Computed values

orthorhombic Sr2Ag4SbAs3 [C222, #21], P-on-As substitution (8-fold site), sublattice concentration 1/9
functional: r2SCAN meta-GGA
lattice parameter a: 6.298 Å
lattice parameter b: 6.336 Å
unit cell dimension c: 11.55 Å
average of the 8 shortest interatomic distances from the doping site: 2.921 Å
relative change in volume per atom: -0.624 %

Ba2Cu3O5 [Immm], (010) surface, 5.9 Å film
functional: DFT (PBEsol)
vacuum work function: 3.8 eV

CeCoSb2 [P4/nmm], (100) surface, 4.3 Å film
functional: DFT (PBEsol)
average distance from each atom to its closest neighbor: 2.414 Å
film thickness (nucleus to nucleus): 3.448 Å
closest atom–atom distance: 2.106 Å

orthorhombic Y4AlS3 [Cmmm, #65]
functional: r2SCAN meta-GGA
N(E) within ~0.4 eV of E_F: 0.341 states/eV per atom